DFT results

r²SCAN+SOC predicts that Al3B3N3SbP2 (P31m) (remark: doubtful: it includes the strain energy of another functional's geometry) has an alloy formation enthalpy from the P3m1 parent compounds AlBNP and AlBNSb of -2.177 meV per atom.

r²SCAN gives Al3B3N3Sb2P (P31m) an alloy formation enthalpy from the P3m1 parent compounds AlBNP and AlBNSb of -2.249 meV per atom.